{"compound": "amorphous MoO3 with 4.1 OH per nm² (a model of molybdenum's native oxide) versus methylated amorphous SiO2 (a model of SiOCH), with 2.8 Si-CH3 and 1.4 OH per nm²", "system": "initial uptake of bis(ethylcyclopentadienyl)ruthenium with no inhibitor, precursor at 10 Pa", "method": "transition-state theory on optB88-vdW//r2SCAN+rVV10 (no better than guessing on published processes)", "remark": "r2SCAN+rVV10 missed its lab check on sticking probabilities; first steps on ideal surfaces, not a film's selectivity; one patch of a glass that a learned potential made; the limits are for a further step that takes 1 s or no time; the slab may have a lower form; this approach missed its lab check on selectivity; uptake on SiOCH may be too high", "lower limit of log10 of the uptake rate on oxidised Mo over that on SiOCH (150 °C)": 14.4, "lower limit of log10 of the uptake rate on oxidised Mo over that on SiOCH (250 °C)": 11.8, "upper limit of log10 of the uptake rate on oxidised Mo over that on SiOCH (150 °C)": 18.1, "upper limit of log10 of the uptake rate on oxidised Mo over that on SiOCH (250 °C)": 14.7}